DFT results

r2SCAN predicts that WFe2Ni in P4/mmm (+0.8% biaxial strain in the (001) plane) has an average DOS within approximately ±0.2 eV of the Fermi level of 0.519 states/eV per atom, an average Fermi velocity of 3.606 10⁵ m/s, a spin polarization near E_F of -42.99 %, a maximum site-projected spin moment of 1.720 μB, an orbital magnetic moment of the most magnetic element of 0.043 μB and an E_strain of 1.476 meV per atom. optPBE-vdW predicts that CuIn₃Lu₄ in P4/mmm, no. 123 has an average DOS within approximately ±0.2 eV of the Fermi level of 0.695 states/eV per atom.